First-principles data

crystal & symmetry & case & theory & remark & result \\
\hline
fully strained (unrelaxed in-plane) epitaxial Ni layer on W(110) & - & - & rev-vdW-DF2 & the same calculation in r2SCAN+rVV10 missed its lab check on wetting; the program warned about an electronic state & −E_ads per atom for the first monolayer, relative to free atoms (positive = bound) 5.31 eV \\
glassy SiO_x at x = 1.75 (Si₄₀O₇₀ structural model) & - & reaction Si-O + H2O → Si-OH + H-O of one molecule with one Si-O bond, lowest found in a search over such bonds & rev-vdW-DF2 on r2SCAN+rVV10 geometries & the same calculation in r2SCAN+rVV10 missed its lab check on reaction energies; the glass is a bond-switching model & E(product) − E(empty glass) − E(free molecule) -0.49 eV \\
gas-phase reaction [In(OH)]2 → 2 In(OH) & - & - & r2SCAN-D4//PBE0-D3(BJ) & not checked against measurements & dissociation enthalpy at 298 K 158.6 kJ/mol \\
zinc-blende InP & F-43m & interstitial Ni, with the pure elements as reservoirs & rev-vdW-DF2 with HSE06 band edges & a lower state may be missing; not checked against measurements & energy of defect formation with the Fermi level at the gap centre 1.26 eV; lowest-formation-energy charge state at midgap 0.00 e \\
amorphous HfO₂ capacitor with TiN(001) electrodes and 5.2 excess O atoms per nm² & - & Al on Ti's site (0.9 Å outside the electrode's outer plane; nearest its centre are Al at 0.0 Å, O at 1.8 Å and O at 1.8 Å) in a stack & PBEsol on r2SCAN geometries & atoms' shifts narrowly missed their lab check; one small model of the interface; the stack has a lower, rebuilt form; includes a wider rearrangement of the stack; atoms move off their sites & change in initial-state O 1s binding energy caused by the defect at one atom 3.5 Å from its centre -0.03 eV; defect-induced N 1s XPS binding energy shift in the initial-state approximation for the one atom of the lower-valued of 2 types located 3.5 Å from the center of the defect -0.36 eV; defect-induced N 1s core-level binding energy shift (initial-state approximation, single atom at 3.5 Å from the defect centre, higher-valued of 2 groups there) -0.30 eV \\
the transition state of the gas-phase protolysis NbI5 + N2H4 → Nb(NH2NH)I4 + HI & - & singlet path, step 2 of 2 & ωB97X-D3(BJ) & - & H-I bond distance (bond that forms during the reaction) 1.72 Å; MBO of the H–I bond that forms in the reaction 0.80 \\
the reaction Al(acac)* → Al* + acac* on Al/Rh-terminated RhAl(110) & - & acac: acetylacetonate & rev-vdW-DF2 & this method puts whole depositions too far uphill & reaction energy with each species adsorbed separately 1.45 eV \\
a free-standing (010) film of 6 cation layers cut from polar orthorhombic (Pca21) HfO2 & - & polar axis c, with 2 × (O replaced by 2 F) on each face per 26 Å² cell & r2SCAN+rVV10 & not checked against measurements & mean cation–anion bond length in cation layer 1 (numbered from the surface, average of the two faces) 2.094 Å; mean cation–anion bond length in cation layer 2 (numbered from the surface, average of the two faces) 2.128 Å; mean cation–anion bond length in cation layer 3 (numbered from the surface, average of the two faces) 2.125 Å \\
β-Si₃N₄(0001) with surface densities of 6.0 nm⁻² for NH₂ and 6.0 nm⁻² for NH & - & band of the scissor of NH2 bonded to Si (2 modes per cell) at the reacting site before the step N-H* + SiMe3Cl → N-SiMe2Cl* + CH4, 1.5 nm² cell & DFT (PBEsol) & not checked against measurements; rough, from few k-points & total in-plane IR intensity per cell (both components added) 18 km/mol \\
germanium-I & - & interstitial Al, in the lowest form on its migration path & r2SCAN meta-GGA & this method missed its lab check & relaxation volume ΔV_rel of the +1 charge state, Fermi energy at the valence band edge 22.4 Å^3; Ω_rel for q = +1 with EF at the conduction-band minimum 29.9 Å^3 \\
gas-phase dissociative electron attachment e⁻ + cyclohexene → C6H9 (SMILES [CH]1C=CCCC1) + H⁻ & - & - & PBE0-D3(BJ)//ωB97X-D3(BJ) & not checked against measurements & Eth (thermochemical, 0 K) 2.76 eV \\
Si & Fd-3m & coherent twin boundary on (111) & r2SCAN meta-GGA & not checked against measurements & planar fault energy 18.8 mJ/m²; unrelaxed fault energy 21.0 mJ/m² \\
hydrogen interstitial (H_i) in a-In-Ga-Zn-O with In:Ga:Zn = 3:1:1 & - & 168-atom sample no. 4, Fermi level at the conduction band minimum, against ½H2 & HSE06 hybrid DFT & a learned potential made the glass; not checked against measurements & defect formation energy at the lowest-energy site, q = +1 -1.12 eV; defect formation energy at the lowest-energy site (q = -1, only the hydride counted for q = -1) 0.97 eV \\
gas-phase DEA channel Zr(OH)₄ + e⁻ → Zr(OH)₃ + OH⁻ & - & - & r2SCAN-D4//ωB97X-D3(BJ) & not checked against measurements & Eth (thermochemical, 0 K) 3.63 eV \\
AlN & P63mc & S on N's site at the inversion domain boundary of the type IDB* on (10-10), charge +1 & r2SCAN meta-GGA & not checked against measurements & ΔE_seg (site adjacent to the fault plane, nearest position, negative = segregation favored) 0.075 eV; segregation energy at the lowest-energy site near the fault (negative = bound) -0.074 eV \\
amorphous InGaZnO4 of low density (5.53 g/cm³) & - & O atom (neighbours Ga at 1.83 Å (which has 4 O), Zn at 1.91 Å (3 O), Zn at 1.91 Å (4 O); 2.93 Å from the defect) at an O vacancy holding two H (charge +1; as two H on metals; the missing O was bonded to 1 Ga and 2 Zn; nearest metals Zn at 1.8 Å, Ga at 2.2 Å, Zn at 2.5 Å, Zn at 3.3 Å and Ga at 3.7 Å) & r2SCAN meta-GGA & a learned potential made the glass; the structure isn't a minimum in HSE06; this form is never the stable one in HSE06 & oxygen-17 isotropic hyperfine coupling (HFC) -8.9 MHz; principal ¹⁷O hyperfine coupling constant of smallest magnitude 3.9 MHz; intermediate-magnitude principal value of the ¹⁷O hyperfine tensor 4.2 MHz; principal ¹⁷O HFCC (largest in magnitude) -34.6 MHz \\
monoclinic ordered Hf₀.₅Zr₀.₅O₂ & Pc, No. 7 & Cu atom occupying a Hf lattice site, polar orthorhombic phase, Hf and Zr in alternate (001) planes, charge +1, spin 2, about C1 symmetry, nucleus: Cu with 6 O at 1.94 to 2.22 Å, part of the defect and with the most spin & HSE06 hybrid DFT & transition-metal guests' couplings missed their lab check; this charge is never the stable one; a lower, rearranged state exists; much of the isotropic part may be the PAW potential's error; the orbital term is left out, and may be large & isotropic ⁶³Cu HFCC -169 MHz \\
amorphous 4:1:1 indium-gallium-zinc oxide & - & O atom (bonded to 4 In; 2.58 Å from the defect) at interstitial H (charge -1; as H on metal; nearest metals In at 1.9 Å, In at 2.0 Å, Ga at 2.8 Å, In at 3.0 Å and In at 3.1 Å) & r2SCAN meta-GGA & not checked against measurements; a learned potential made the glass; usually not the lowest form at this charge; without the cell's charged background, about 0.2 eV higher per unit of positive charge; with the core hole its sign may differ & ΔEB(O 1s, initial state) with respect to the pristine-film O average 0.44 eV; initial-state O 1s core-level binding energy shift relative to the same atom in the defect-free structure -0.24 eV \\
S at the Σ17 (530)[001] STGB in bcc Mo & - & one solute atom per 0.87 nm² & r2SCAN meta-GGA & only its sign was checked against measurements & Rice-Wang strengthening energy per solute atom (positive = strengthening, negative = embrittling), solute in its most stable site on either fracture surface -2.32 eV; solute-induced change in work of separation, with the solute at its most stable site on either fracture surface -0.43 J m-2 \\
missing O atom near the interface of amorphous Al₂O₃ with amorphous InGa₃Zn₂O₈ & - & 5.0 Å into the amorphous InGa3Zn2O8 from interface 2, at a site bonded to 2 Ga + 2 Zn & HSE06 hybrid DFT & one site in one model; one charge is only metastable; the glass itself may hold the carrier; not converged with the cell's size; a lower structure may be missing; this method missed its lab check & ε(+2/+1) − E_VBM, a-InGa₃Zn₂O₈ 3.39 eV; CTL (+2/+1) depth below the a-InGa₃Zn₂O₈ CBM -0.53 eV; ε(+2/+1) − E_VBM, a-Al₂O₃ 2.98 eV; CTL (+2/+1) depth below the a-Al₂O₃ CBM 2.45 eV; ε(+2/0) − E_VBM, a-InGa₃Zn₂O₈ 2.92 eV; CTL (+2/0) depth below the a-InGa₃Zn₂O₈ CBM -0.06 eV \\
gas-phase dissociation AlMe2(NHtBu)⁻ → AlMe2⁻ + NHtBu & - & - & ωB97M-V//ωB97X-D3(BJ) & not checked against measurements; the ion is at best metastable & energy of dissociation at 0 K 3.19 eV \\
Q³ α-cristobalite SiO₂(101) surface (4.9 SiOH nm⁻²) & - & band of the bend of CH bonded to two C (the 5th highest in wavenumber of 7 such; one mode per cell) at the reacting site after the step O-H* + SiPh(OMe)3 → O-SiPh(OMe)2* + MeOH, 1.6 nm² cell & DFT (PBEsol) & not checked against measurements; the product may have lower forms & IR intensity per cell from the dynamic dipole normal to the surface 0.1 km/mol \\
O-covered TiN(111) (1 ML O in the sites the next N layer would occupy), 1/3 of the O carrying H & - & reaction O-H* + MoO2Cl2 → O-MoO2Cl* + HCl at a full inhibitor layer of trimethoxy(propyl)silane (bound by Si(nPr)(OMe)3 + H* → SiC5H13O2* + CH4O; 1.8 per nm²), less one molecule per cell,, 1.62 nm² cell & r2SCAN+rVV10 & not checked against measurements; from a constrained structure, not a true saddle; the products lie above the transition state & apparent barrier (transition state vs. separated reactants) -0.95 eV; ETS(inhibited) − ETS(uninhibited), each at its best site -0.62 eV \\
amorphous In-Zn oxide (In:Zn = 5:1) & - & In atom (bonded to 5 O; to 6 O without the defect; 2.33 Å from the defect) at an O vacancy (charge 0; the missing O was bonded to 4 In; nearest metals In at 2.0 Å, In at 2.1 Å, In at 2.3 Å, In at 2.4 Å and In at 3.5 Å) & HSE06 on r2SCAN geometries & such values missed their lab check, which had only other elements; a learned potential made the glass; it may ionize in a larger cell & nuclear quadrupole interaction constant C_Q(¹¹⁵In) 221 MHz \\